DFT results

1. Rh5B2 (space group C2/c): r2SCAN (remark: +1.26 eV and +2.15 eV on other faces) adsorption energy of C less that of O by r2SCAN 2.094 eV
2. NbMo4Ni4P4 (space group I4/m): r2SCAN (remark: +3.62 eV and +2.79 eV on other faces) adsorption energy of C less that of O by r2SCAN 3.09 eV